| compound | symmetry | theory | remark | ΔEf [eV atom⁻¹] | experiment |
|---|---|---|---|---|---|
| ZnHf2N | P63/mmc | WC | doubtful: it includes the strain energy of another functional's geometry | -1.14 | - |
| NiCu2Ba | R3m | DFT (PBEsol) | - | -0.01 | - |
| PdTiSi | P-62m | HSE06 hybrid DFT | doubtful: it includes the strain energy of another functional's geometry | -0.91 | - |
| AgBSeS | Cc | RPA@r2SCAN | - | -0.26 | - |
| CoPdAgIn | Pmmm | DFT (PBEsol) | doubtful: it relaxed to a cell whose proportions differ from the given one's by over 8% | 0.01 | - |
| ordered In0.8Al0.2Sb | R3m | DFT (PBEsol) | - | -0.07 | - |
| Zn3LaMg2 | P6/mmm | r2SCAN meta-GGA | - | -0.23 | - |
| GePb3SiC4Sn | P1 | AM05+SOC | doubtful: it includes the strain energy of another functional's geometry | 0.98 | - |
| NaScS2 | P-3m1 | OFR2 | - | -1.88 | - |
| Cu2Mg2Sr3As4 | P-3m1 | DFT (PBEsol) | - | -0.87 | - |
| NbBTe | R-3m | rVV10 | - | -0.48 | - |
| InWO4 | C2/m | HSE06 hybrid DFT | - | -1.85 | - |
| MgTiF6 | Fm-3m | DFT-LDA | - | -3.68 | - |
| BiZnRbF6 | P312 | r2SCAN+D3(BJ) | doubtful: it includes the strain energy of another functional's geometry | -2.65 | - |
| Mo5HfGe2 | P-4m2 | MS-B86bl | - | -0.24 | - |
| AlSiO3 | P-31m | DFT (PBEsol) | - | -2.77 | - |
| NbIrAl2 | P4/mmm | DFT-LDA | - | -0.62 | - |
| VHf3N4 | Pmm2 | PET-OMAD-S (machine-learned potential) | - | -1.68 | - |
| Bi3Ba2 | Immm | PET-OMat-S (machine-learned potential) | - | -0.75 | - |
| Pd5GeP | P4/mmm | SevenNet-0 (machine-learned potential) | - | -0.48 | - |
| InPt2Hf | P4/mmm | SOGGA | - | -0.80 | - |
| MgZnSi2N4 | I-4 | WC | doubtful: it includes the strain energy of another functional's geometry | -1.04 | - |
| HfMgO3 | R3c | r2SCAN meta-GGA | - | -3.54 | - |
| Zn3Sn2SSe4 | R3m | DFT-LDA | doubtful: it includes the strain energy of another functional's geometry | -0.43 | - |
| Y3PBi2 | P-3m1 | MS-PBEl | - | -1.20 | - |
| Be3MgP2N6 | P1 | r2SCAN meta-GGA | - | -1.18 | - |
| PbRbH2 | C2 | HSE06 hybrid DFT | - | -0.04 | - |
| ordered Hf0.2Zr0.8S2 | C2/m | r2SCAN+rVV10+SOC | doubtful: it includes the strain energy of another functional's geometry | -1.88 | - |
| CdPdAu6 | I4/mmm | WC | doubtful: it includes the strain energy of another functional's geometry | -0.12 | - |
| CrSbF6 | R-3 | TM | - | -2.54 | - |
| Sc2O2S | P-3m1 | SevenNet-0 (machine-learned potential) | - | -3.08 | Sc2O2S (hexagonal, P63/mmc): formation enthalpy -1828 kJ/mol (298 K) |
| Th3Se3H3IBr2 | Cm | r2SCAN+rVV10 | - | -1.66 | - |